Calculations on AgCo4Ni3 (space group P3m1, no. 156) (-0.75% biaxial strain in the (0001) plane) with HSEsol (remark: doubtful: the run may have ended in a false, metastable or unconverged electronic or spin state) yield a density of electronic states g(E) within roughly 0.2 eV on either side of the Fermi level of 0.260 states/eV per atom, a spin polarization P close to the Fermi level of -20.04 % and a max. atomic spin moment ms of 2.146 Bohr magnetons.
Calculations on A-type europia with PBEsol+SOC yield a density of electronic states g(E) within roughly 0.2 eV on either side of the Fermi level of 1.808 states/eV per atom, a max. atomic spin moment ms of 5.995 Bohr magnetons and a maximum on-site orbital magnetic moment (absolute value) of 1.008 Bohr magnetons.
With SCAN, we obtain for AsIn3Sb2 (space group I4/mmm, no. 139) a density of electronic states g(E) within roughly 0.2 eV on either side of the Fermi level of 0.549 states/eV per atom.
With rev-vdW-DF2, we obtain for S4Sn2Te2Zr (space group P-3m1, no. 164) a density of electronic states g(E) within roughly 0.2 eV on either side of the Fermi level of 0.386 states/eV per atom.
With mBEEF, we obtain for GdTe2 (gadolinium ditelluride) (space group P4/nmm, no. 129) (+2% uniaxial strain along [001], other dimensions held) (remark: doubtful) a density of electronic states g(E) within roughly 0.2 eV on either side of the Fermi level of 0.219 states/eV per atom.
With vdW-DF2, we obtain for LaIrAl6 (space group P4/mmm) a density of electronic states g(E) within roughly 0.2 eV on either side of the Fermi level of 0.369 states/eV per atom.
With r2SCAN, we obtain for ZrTe2 (zirconium ditelluride) (space group R-3m, no. 166) (remark: doubtful: the average over energy may be far from the value at the Fermi level itself, and can even change the other way) a density of electronic states g(E) within roughly 0.2 eV on either side of the Fermi level of 0.215 states/eV per atom.
With HSE06, we obtain for perovskite strontium ferrate(IV) (+2% biaxial strain in the (001) plane, other dimensions held) a density of electronic states g(E) within roughly 0.2 eV on either side of the Fermi level of 0.070 states/eV per atom, a spin polarization P close to the Fermi level of 99.99 % and a max. atomic spin moment ms of 3.730 Bohr magnetons. Measurements on unstrained SrFeO3 (cubic perovskite, Pm-3m) find an ordered moment of 2.7 μB (for Fe, spiral order, near-stoichiometric oxygen).